Computed values

Calculations on a Si atom (bonded to 1 F at 1.58 Å and 3 O at 1.60 to 1.62 Å; bonded to the added F; 2.5 Å into the amorphous SiO2 from the interface) at an O vacancy with added 2 F (charge 0; 0.4 Å into the amorphous SiO2 from the interface) in a stack of SiO2 on Si(001) (model 2) with r2SCAN ΔSCF on HSE06 geometries (remark: atoms' shifts narrowly missed their lab check; one small model of the interface; the frozen core made Si's shifts 12% too large in test molecules; includes this model's interface dipole) yield a core-level Si 2p binding-energy shift (relative to the mean line inside the Si without the defect) of 4.32 eV.